Computed values

bare Ru(0001) slab, intact adsorbed aniline, coverage 0.99 per nm² / r2SCAN on r2SCAN+rVV10 geometries / surface work function in the presence of the adsorbate 3.52 eV